Simulation summary

Compound	Symmetry	Case	Method	Remark	Result
ordered AlAs0.6Sb0.4	Cm, no. 8	Sn substitutional on Sb (Sn_Sb), 1 of 6 replaced	r²SCAN	-	length of lattice vector a 7.189 Å; unit-cell parameter b 20.92 Å; unit-cell parameter c 4.096 Å; ⟨d_NN⟩ (dopant site, 4-fold coordination) 2.643 Å; ΔV_atom/V_atom -0.014 %
NaBC	P63/mmc, no. 194	-	r²SCAN	-	length of lattice vector a 2.807 Å; unit-cell parameter c 8.312 Å
D022 NbAl3	I4/mmm	Cd substituting for Nb, 11.1% Cd	r²SCAN	-	length of lattice vector a 3.871 Å; unit-cell parameter c 8.533 Å; ⟨d_NN⟩ (dopant site, 12-fold coordination) 2.881 Å; ΔV_atom/V_atom 1.414 %
Al2InAs3	Cm, no. 8	-	r²SCAN	-	length of lattice vector a 7.118 Å; unit-cell parameter b 12.33 Å; unit-cell parameter c 4.106 Å; theoretical density 4.439 g/cm3; average nearest-neighbour interatomic distance 2.480 Å; average distance from In to its 4 nearest neighbors 2.631 Å
Cr3Hf4C2N5	R3m, no. 160	Zr substitutional on Hf (Zr_Hf) (site 3 of 4), 8.33% Zr-doped	GGA-PBEsol	-	length of lattice vector a 3.137 Å; unit-cell parameter c 50.80 Å; ⟨d_NN⟩ (dopant site, 6-fold coordination) 2.254 Å; ΔV_atom/V_atom 0.224 %
ZnMn6GeN2	P4/mmm, no. 123	-	r²SCAN	doubtful	length of lattice vector a 3.994 Å; unit-cell parameter c 7.938 Å
Al2Co2Ge	P-3m1, no. 164	-	GGA-PBEsol	-	length of lattice vector a 3.938 Å; unit-cell parameter c 4.906 Å
MoHfO4	Cmmm, no. 65	-	r²SCAN	-	length of lattice vector a 6.700 Å; unit-cell parameter b 6.714 Å; unit-cell parameter c 3.210 Å; theoretical density 7.784 g/cm3; average nearest-neighbour interatomic distance 2.039 Å; shortest interatomic distance 2.023 Å
Al2Ga4BP7	R3m, no. 160	-	r²SCAN	-	length of lattice vector a 3.779 Å; unit-cell parameter c 65.03 Å
Sr3Sn4Sb	I4/mcm	Ba substituting for Sr (11-fold site), 1 in 12	r²SCAN	-	length of lattice vector a 8.992 Å; unit-cell parameter c 12.86 Å; ⟨d_NN⟩ (dopant site, 11-fold coordination) 3.737 Å; ΔV_atom/V_atom 0.868 %
RaS2	C2/c, no. 15	Se substitutional on S (Se_S), 1 of 16 replaced	HSE	-	length of lattice vector a 9.532 Å; unit-cell parameter b 4.922 Å; unit-cell parameter c 9.359 Å; ⟨d_NN⟩ at the dopant site 2.250 Å; ΔV_atom/V_atom 0.944 %
Y2CaSe4	Imma, no. 74	Bi substitutional on Se (Bi_Se) (4-fold site), 1 of 32 replaced	r²SCAN	-	length of lattice vector a 8.275 Å; unit-cell parameter b 8.334 Å; unit-cell parameter c 11.58 Å; ⟨d_NN⟩ (dopant site, 4-fold coordination) 3.188 Å; ΔV_atom/V_atom 0.628 %